DFT results

monoclinic ZnPtLa2 in P2_1/m
functional: r2SCAN
electric field gradient (EFG) Vzz at platinum nuclei: 26.0 ×10²¹ V/m²
EFG asymmetry parameter η at the Pt site: 0.02

CaAu6In in Pm-3
functional: r2SCAN
electric field gradient (EFG) Vzz at gold nuclei: -26.8 ×10²¹ V/m²
EFG asymmetry parameter η at the Au site: 0.44
Au NQCC (absolute value): 355 MHz
highest Au NQR frequency: 183 MHz

rhombohedral Be8PtTi3 in R3m
functional: r2SCAN
electric field gradient (EFG) Vzz at platinum nuclei: -0.87 ×10²¹ V/m²
EFG asymmetry parameter η at the Pt site: 0.00

La2IrAgGa in P21/m
functional: r2SCAN
electric field gradient (EFG) Vzz at iridium nuclei: 29.4 ×10²¹ V/m²
EFG asymmetry parameter η at the Ir site: 0.81
Ir NQCC (absolute value): 579 MHz
highest Ir NQR frequency: 320 MHz

monoclinic AuY2Si2 in C2/m
functional: r2SCAN
electric field gradient (EFG) Vzz at gold nuclei: 16.5 ×10²¹ V/m²
EFG asymmetry parameter η at the Au site: 0.17
Au NQCC (absolute value): 218 MHz
highest Au NQR frequency: 110 MHz

orthorhombic Au3PtLa4 in Pmm2
functional: r2SCAN
electric field gradient (EFG) Vzz at platinum nuclei: 12.8 ×10²¹ V/m²
EFG asymmetry parameter η at the Pt site: 0.60

tetragonal BiPtPd2 in P4/mmm
functional: r2SCAN
electric field gradient (EFG) Vzz at platinum nuclei: -17.7 ×10²¹ V/m²
EFG asymmetry parameter η at the Pt site: 0.00

tetragonal AgPt9Fe2 in P4/mmm
functional: r2SCAN
electric field gradient (EFG) Vzz at iron nuclei: -0.13 ×10²¹ V/m²

rhombohedral AlAu6Pd12 in R-3
functional: r2SCAN
electric field gradient (EFG) Vzz at gold nuclei: -1.58 ×10²¹ V/m²
EFG asymmetry parameter η at the Au site: 0.09
Au NQCC (absolute value): 20.8 MHz
highest Au NQR frequency: 10.4 MHz

hexagonal Ga2PtPdZr2 in P-6m2
functional: r2SCAN
electric field gradient (EFG) Vzz at platinum nuclei: 28.3 ×10²¹ V/m²
EFG asymmetry parameter η at the Pt site: 0.00

Sr8PtGa2 in C2/m
functional: r²SCAN+rVV10
electric field gradient (EFG) Vzz at platinum nuclei: -7.06 ×10²¹ V/m²
EFG asymmetry parameter η at the Pt site: 0.34
electric field gradient (EFG) Vzz at gallium nuclei: 3.12 ×10²¹ V/m²
EFG asymmetry parameter η at the Ga site: 0.25
Ga NQCC (absolute value): 12.9 MHz
highest Ga NQR frequency: 6.51 MHz

Mg2RhIrO8 in Cmmm
functional: r2SCAN
electric field gradient (EFG) Vzz at iridium nuclei: 18.6 ×10²¹ V/m²
EFG asymmetry parameter η at the Ir site: 0.92
Ir NQCC (absolute value): 368 MHz
highest Ir NQR frequency: 208 MHz

rhombohedral HgAg2Cs2Cl6 in R-3m
functional: r²SCAN+rVV10
electric field gradient (EFG) Vzz at mercury nuclei: -3.28 ×10²¹ V/m²
EFG asymmetry parameter η at the Hg site: 0.00
Hg NQCC (absolute value): 30.7 MHz
highest Hg NQR frequency: 15.3 MHz

tetragonal InPt2Mg2Sc5 in P4/mbm
functional: r2SCAN
electric field gradient (EFG) Vzz at platinum nuclei: 24.0 ×10²¹ V/m²
EFG asymmetry parameter η at the Pt site: 0.09

orthorhombic AlPtYb in Pnma
functional: r2SCAN
electric field gradient (EFG) Vzz at platinum nuclei: 23.3 ×10²¹ V/m²
EFG asymmetry parameter η at the Pt site: 0.16

Tl2BaIrO6 in Pmn21
functional: r2SCAN
electric field gradient (EFG) Vzz at iridium nuclei: -19.6 ×10²¹ V/m²
EFG asymmetry parameter η at the Ir site: 0.18
Ir NQCC (absolute value): 387 MHz
highest Ir NQR frequency: 195 MHz

monoclinic IrAg2Ca2O6 in C2/m
functional: r2SCAN
electric field gradient (EFG) Vzz at iridium nuclei: -28.9 ×10²¹ V/m²
EFG asymmetry parameter η at the Ir site: 0.21
Ir NQCC (absolute value): 571 MHz
highest Ir NQR frequency: 287 MHz

triclinic CoP2O7 in P-1
functional: r²SCAN+U
electric field gradient (EFG) Vzz at cobalt nuclei: 12.6 ×10²¹ V/m²
EFG asymmetry parameter η at the Co site: 0.01
Co NQCC (absolute value): 128 MHz
highest Co NQR frequency: 27.5 MHz

FeAuBr4 in P-42c
functional: r²SCAN+U+rVV10
electric field gradient (EFG) Vzz at gold nuclei: -1.56 ×10²¹ V/m²
EFG asymmetry parameter η at the Au site: 0.00
Au NQCC (absolute value): 20.7 MHz
highest Au NQR frequency: 10.3 MHz

tetragonal GaAuPt6 in P4/mmm
functional: r2SCAN
electric field gradient (EFG) Vzz at gold nuclei: 1.59 ×10²¹ V/m²
EFG asymmetry parameter η at the Au site: 0.00
Au NQCC (absolute value): 21.0 MHz
highest Au NQR frequency: 10.5 MHz

monoclinic Bi8AuPt2 in C2/m
functional: r²SCAN+rVV10
electric field gradient (EFG) Vzz at platinum nuclei: -8.39 ×10²¹ V/m²
EFG asymmetry parameter η at the Pt site: 0.55
electric field gradient (EFG) Vzz at gold nuclei: -22.0 ×10²¹ V/m²
EFG asymmetry parameter η at the Au site: 0.26
Au NQCC (absolute value): 291 MHz
highest Au NQR frequency: 147 MHz

Y8AuSb3Te4 in R-3m
functional: r²SCAN+rVV10
electric field gradient (EFG) Vzz at gold nuclei: -13.9 ×10²¹ V/m²
EFG asymmetry parameter η at the Au site: 0.00
Au NQCC (absolute value): 183 MHz
highest Au NQR frequency: 91.7 MHz
EFG asymmetry parameter η at the Sb site: 0.03

BaLaPt2Zn2 in P-3m1
functional: r2SCAN
electric field gradient (EFG) Vzz at platinum nuclei: 20.9 ×10²¹ V/m²
EFG asymmetry parameter η at the Pt site: 0.00

orthorhombic Ga4PtNiSc2 in Amm2
functional: r2SCAN
electric field gradient (EFG) Vzz at platinum nuclei: 13.0 ×10²¹ V/m²
EFG asymmetry parameter η at the Pt site: 0.12

monoclinic Ir2Rh2Ni3 in C2/m
functional: r2SCAN
electric field gradient (EFG) Vzz at iridium nuclei: -3.81 ×10²¹ V/m²
EFG asymmetry parameter η at the Ir site: 0.33
Ir NQCC (absolute value): 75.2 MHz
highest Ir NQR frequency: 38.3 MHz

tetragonal AlIr2Sc in P4/mmm
functional: r2SCAN
electric field gradient (EFG) Vzz at iridium nuclei: -5.84 ×10²¹ V/m²
EFG asymmetry parameter η at the Ir site: 0.00

tetragonal Zn4PtLa2Ge3 in P-4m2
functional: r2SCAN
electric field gradient (EFG) Vzz at platinum nuclei: -19.8 ×10²¹ V/m²
EFG asymmetry parameter η at the Pt site: 0.00

monoclinic AuPt2Mg8 in C2/m
functional: r2SCAN
electric field gradient (EFG) Vzz at platinum nuclei: 6.35 ×10²¹ V/m²
EFG asymmetry parameter η at the Pt site: 0.14
electric field gradient (EFG) Vzz at gold nuclei: -11.2 ×10²¹ V/m²
EFG asymmetry parameter η at the Au site: 0.32
Au NQCC (absolute value): 148 MHz
highest Au NQR frequency: 75.2 MHz

rhombohedral ordered SnTe0.5Se0.5 in R-3m
functional: r²SCAN+rVV10
electric field gradient (EFG) Vzz at tin nuclei: -0.14 ×10²¹ V/m²
EFG asymmetry parameter η at the Sn site: 0.00

triclinic Pt2RuNi8 in P-1
functional: r2SCAN
electric field gradient (EFG) Vzz at platinum nuclei: -2.93 ×10²¹ V/m²
EFG asymmetry parameter η at the Pt site: 0.55

Sr2MgAu2Zn in Ibam
functional: r2SCAN
electric field gradient (EFG) Vzz at gold nuclei: 6.24 ×10²¹ V/m²
EFG asymmetry parameter η at the Au site: 0.34
Au NQCC (absolute value): 82.5 MHz
highest Au NQR frequency: 42.1 MHz

Sr2Ni3PtSn4 in P-4m2
functional: r2SCAN
electric field gradient (EFG) Vzz at platinum nuclei: 6.70 ×10²¹ V/m²
EFG asymmetry parameter η at the Pt site: 0.00